Simulation summary

Formula  System  Theory  Remark  Isotropic hyperfine constant a_iso of ¹³⁹La [MHz]  Anisotropic ¹³⁹La hyperfine coupling constant b (A∥ = a + 2b) [MHz]
corundum (aluminum oxide)  Ge_Al–La_Al pair, charge +2, spin 1/2, about C1 symmetry, nucleus: La with 11 O at 2.13 to 3.04 Å, part of the defect, 4.13 Å from the atom with the most spin  DFT-HSE06  the isotropic part lacks core polarization  44.2  44.9